Simulation summary

Task: estimate the DFT-r2SCAN result for the (210) surface of Si (Fd-3m) (18.2 Å slab, with a stepped cut in a cell of 6.66 × 10.18 Å at 103°, for the Si atom 1.25 Å below the outermost atom).
Answer: net Bader charge 0.01 e and d$_{min}$(Si-Si) 2.345 Å

Q: What does DFT-r2SCAN give for the (110) TiN surface (Fm$\bar{3}$m) (16.5 Å slab, with a stepped cut in a cell of 4.23 × 5.98 Å, for the Ti atom 1.50 Å below the outermost atom) (remark: r2SCAN probably overstates the clean faces' magnetism)?
A: The net Bader charge is 1.72 e and the minimum Ti-N distance is 2.017 Å.